{"formula": "α-PdCl2(110)", "case": "reaction Pd* + 2 Cl* + 2 H(Me2amd)(g) → Pd vacancy + Pd(Me2amd)2(g) + 2 HCl(g) (Me2amd = N,N'-dimethylacetamidinate) at a top Pd atom (originally bonded to 4 Cl), 1.55 nm² cell", "xc": "rev-vdW-DF2//r2SCAN+rVV10", "remark": "r2SCAN+rVV10 missed its lab check on which materials etch", "total reaction energy per atom removed [eV]": 3.73}
{"formula": "chlorinated m-HfO₂(-111) with 9.2 Cl/nm²", "case": "reaction Hf* + 4 Cl* + 4 CF3COOH(g) → Hf vacancy + Hf(CF3COO)4(g) + 4 HCl(g) at a top Hf atom (originally bonded to 4 O and 3 Cl), 1.31 nm² cell", "xc": "rev-vdW-DF2//r2SCAN+rVV10", "remark": "r2SCAN+rVV10 missed its lab check on which materials etch; includes the strain of a crowded layer; may include a rearrangement of the surface", "total reaction energy per atom removed [eV]": 0.87}
{"formula": "SrF2(111)", "case": "reaction Sr* + 2 F* + iPrOH(g) → Sr vacancy + SrF(OiPr)(g) + HF(g) at a top Sr atom (originally bonded to 7 F), 1.29 nm² cell", "xc": "HSE06-D3(BJ)//r2SCAN+rVV10", "remark": "r2SCAN+rVV10 missed its lab check on which materials etch", "total reaction energy per atom removed [eV]": 7.31}
{"formula": "bulk ZrF₄ crystal", "sg": "C2/c", "case": "etch reaction ZrF4(s) + 2 PEt3(g) → ZrF4(PEt3)2(g)", "xc": "RPBE//r2SCAN+rVV10", "remark": "only r2SCAN+rVV10 has a lab check's verdict", "total reaction energy per atom removed [eV]": -0.23}